Simulation summary

| Crystal | Space group | System | Functional | Remark | Result |
|---|---|---|---|---|---|
| GeSi2N4 | #74 | neutral vacant Ge site (VGe), 56-atom cell | r2SCAN | - | mean outward shift of the defect site's first shell of neighbours 0.068 Å; largest shift of a host atom 0.133 Å |
| MoSe2 | #11 | - | MACE-MPA-0+D3(BJ) (machine-learned potential) | - | volume 20 Å³/atom |
| NiPt | #12 | - | PBE | - | shortest distance between two atoms 2.599 Å |
| BiSbSTe2 | C2/m | - | PET-OMat-S+D3(BJ) (machine-learned potential) | - | formation energy -0.3 eV/atom |
| Cr2AlAs | #4 | (100) face, 9.3 Å film | PBEsol | doubtful | work function 4.3 eV |
| ScGa3O6 | #146 | - | SevenNet-0 (machine-learned potential) | - | shear modulus (Hill average) 72.47 GPa; Young's modulus (Hill average) 192.9 GPa; elastic constant C11 319.3 GPa; elastic constant C12 162.9 GPa; elastic constant C13 120.6 GPa; elastic constant C33 279.5 GPa |
| trigonal K3NaCr2O8 | - | neutral vacant O site (VO) (site 2 of 2), 28-atom cell, from the pure elements | PBE | - | formation energy 4.3 eV |
| AlBiO3 | #148 | (11-20) face, 10.1 Å film | HSE03 | - | theoretical band gap 3.6 eV |